PBE+rVV10L predicts that a 2D sheet of monoclinic ordered PdTe<sub>0.5</sub>Se<sub>1.5</sub> in #4 (2-layer stack) (remark: doubtful: it includes the strain energy of another functional's geometry) has an energy of cleavage of 0.45 J/m2.
WC predicts that the (11-20) surface of InGaSb2 in P3m1 (4.5 Å film) has an E<sub>vac</sub> − E<sub>CBM</sub> of 3.61 eV.
SevenNet-l3i5 (machine-learned potential) gives a neutral Al vacancy in Al3GaN4 in Pm-3m (32-atom cell, from the pure elements) a formation enthalpy of 6.42 eV.
DFT (r2SCAN) predicts that a (110)-oriented orthorhombic MnCoPd<sub>2</sub> surface in #47 (8.9 Å thick film) has an E<sub>vac</sub> − E<sub>F</sub> of 4.60 eV.